[r²SCAN+U] Cu₃Al₂W₂O₁₂ (copper aluminum tungsten oxide) (Pn3̄, no. 201), (211) surface plane (remark: may be polar): specific surface energy = 1.54 J/m²
[DFT-r2SCAN] (001) intermetallic Ba₃CaMg₂Sn₃ surface (P4/nmm, no. 129): vacuum work function = 1.98 eV
[DFT-r2SCAN] Sr₂MgAlB₃O₉ (P6₃/m, no. 176): net magnetic moment μ = 0.00 Bohr magnetons per atom
[the study of a defect (r²SCAN+rVV10, against HSE06's band edges)] monoclinic Cu₂GeS₃, Hᵢ: ΔHf of the defect at EF = E_VBM + Eg/2 in its most favorable growth limit = 1.71 eV
[DFT-r2SCAN] Sr5Ta4O15 (P-3c1): bulk modulus B = 138 GPa
[DFT-r2SCAN] CsLa3Ir3Si10 (Pmmn): formation energy from the elements = -0.76 eV per atom
[DFT-r2SCAN] intermetallic ScHfAu₄ (Cmmm, no. 65): net magnetic moment μ = 0.00 Bohr magnetons per atom
[DFT-r2SCAN] Ti₂WC₃ (titanium tungsten carbide) (P3̄m1, no. 164): D_calc = 8.59 g/cm³, formation energy ΔEcp relative to the most competing phases = 74 meV per atom, crystal binding energy relative to isolated atoms = 7.37 eV per atom, total density of states (TDOS) at EF = 0.27 per eV per atom
[PBE0] LiAgBeSiS₄ (I4̄, no. 82): computed E_gap = 4.51 eV
[DFT-r2SCAN] SrLa₁₂Sn₂MoO₂₄ (P1̄, no. 2): atomic volume = 17.3 Å3/atom
[DFT-r2SCAN] LiCa3CoO6 (R-3c), (11-20) surface, on: anion: H adsorption energy at an anion site = -2.03 eV
[DFT-HSE06] aluminate sodalite Sr₄Al₆O₁₂Se: net magnetic moment μ = 0.00 Bohr magnetons per atom
[a learned potential, on a structure that the potential relaxed and DFT didn't] Ni₃Ga₂Si (nickel gallium silicide) (P4/mmm, no. 123): volume after relaxation with a machine-learning interatomic potential instead of DFT = 11.66 Å3/atom, MLFF formation energy E_form of the MLFF-optimised structure without DFT re-optimisation = -0.417 eV per atom, ΔE_MLIP vs. competing phases (MLIP-relaxed, not DFT-relaxed) = 81 meV per atom
[DFT-r2SCAN] Ca₅Au₂Sb (calcium gold antimonide) (I4/mcm, no. 140), (102) surface plane: specific surface energy = 0.63 J/m²
[r²SCAN+rVV10] Ba₃PbO (barium lead oxide) (Imma, no. 74): average surface energy of the equilibrium crystal shape = 0.65 J/m², area fraction of the dominant facet family in the Wulff shape = 47 %, flatness of the equilibrium crystal shape = 1.02, elongation of the crystal's equilibrium form = 1.01, equilibrium morphology sphericity = 0.95, formation energy of a 5-nanometer particle = -1.479 eV per atom
[DFT-r2SCAN] delafossite CuRhO₂ (R3̄m, no. 166): formation energy from the elements = -0.80 eV per atom